DFT results

formula & space group & system & theory & result \\
\hline
Mn₂PdO₆ & Pnma & - & r²SCAN+U & G 71 GPa; Young's modulus E 177 GPa \\
ordered Hf₀.₅Ti₀.₅O₂ & P1̄ & - & r²SCAN & κ_L along the highest-κ direction at 300 K (r2SCAN, BTE) 6.23 W/m·K \\
Co₁₇Al₁₅ & P4/mmm & - & Meep, on r²SCAN & wire-grid PER at 248 nm 59.7 dB; wire-grid transmission for the passed polarisation at 248 nm 41 % \\
Ba₂Hf₂Ge₃O₁₂ & P2₁ & - & r²SCAN & volume 14.8 Å³ per atom \\
TlMgBO₃ & P2₁3 & temperature: 300 & Boltzmann equation in PET-MAD, on a structure that the potential relaxed and DFT didn't & MLIP-BTE ⟨κ_lat⟩ at 300 K 1.24 W/m·K; lattice thermal conductivity (LTC) along the highest-LTC direction, MLFF-based BTE, 300 K 1.24 W/m·K; lowest directional lattice thermal conductivity at 300 K from the Boltzmann transport equation with a machine-learning interatomic potential 1.24 W/m·K; ratio of maximum to minimum directional lattice thermal conductivity at 300 K from the Boltzmann transport equation with a machine learning interatomic potential 1.00; isotopically pure mean κ_L at 300 K (MLIP, BTE) 1.24 W/m·K; mean relative phonon linewidth at 300 K (BTE, machine-learning potential) 4.62 % \\
(331)-oriented ordered LiIn₀.₅Al₀.₅ surface & F4̄3m & - & r²SCAN & specific surface energy 0.70 J m⁻² \\
BaTa₂Se₄ & Pbcm & - & HSE & volume 24.8 Å³ per atom \\
post-perovskite CaIrO₃ & - & - & r²SCAN & E_form -1.90 eV/atom \\